YCo3Ni2 in P6/mmm by PBEsol → total magnetic moment per atom 0.79 Bohr magnetons per atom
LiAgCo2O4 in P63/mmc by r2SCAN+U → static relative permittivity 11.6